Calculated properties

alpha-TeO2, Ir dopant on a Te site | DFT-r2SCAN (remark: the spin is unsure) | m_loc(Ir), q = +1, PAW-sphere projection: 1.06 μ_B | m_loc(Ir), q = 0, PAW-sphere projection: 0.62 μ_B